Crystal  Space group  Method  Remark  Result
CsK2P  Fm-3m, #225  DFT (PBEsol)  doubtful  orientationally averaged effective hole mass (harmonic average) 0.825 m_e
Ag2GaBTe4  I-4, #82  PBEsol+D3  -  orientationally averaged effective hole mass (harmonic average) 0.211 m_e
AuCuGa2Se4  I-42m, #121  HISS  -  orientationally averaged effective hole mass (harmonic average) 0.237 m_e
Sc5GaN6  P2/m, #10  rMS-RPBEl  -  orientationally averaged effective hole mass (harmonic average) 0.404 m_e
ScInS2  R3m, #160  LMBJ  -  orientationally averaged effective hole mass (harmonic average) 0.318 m_e
Zn2GeSiP4  I-4  DFT (LDA)  -  orientationally averaged effective hole mass (harmonic average) 0.268 m_e; arithmetic mean of the Voigt and Reuss shear moduli 57.28 GPa; Hill-averaged Young's modulus 142.6 GPa; single-crystal elastic constant C11 146.8 GPa; single-crystal elastic constant C12 65.01 GPa; single-crystal elastic constant C13 67.46 GPa
MgHf2O5  Cmcm, #63  TM  doubtful  orientationally averaged effective hole mass (harmonic average) 1.028 m_e
Cs2KAc3Te6  C2/m, #12  hybrid DFT (HSE06)  -  orientationally averaged effective hole mass (harmonic average) 0.485 m_e; alloy formation enthalpy from the R-3m parent compounds CsAcTe2 and KAcTe2 9.004 meV atom⁻¹
Sc2S2Se  R-3m, #166  rVV10  -  orientationally averaged effective hole mass (harmonic average) 0.386 m_e; arithmetic mean of the Voigt and Reuss shear moduli 20.30 GPa; Hill-averaged Young's modulus 52.11 GPa; single-crystal elastic constant C11 109.9 GPa; single-crystal elastic constant C12 31.60 GPa
ZnCdAl2Br8  P1  DFT (LDA)  doubtful  orientationally averaged effective hole mass (harmonic average) 1.553 m_e
BaSe3  Aea2  LMBJ  -  orientationally averaged effective hole mass (harmonic average) 0.823 m_e
MgHg2Pb2S5  Imm2, #44  DFT (r2SCAN)  -  orientationally averaged effective hole mass (harmonic average) 0.944 m_e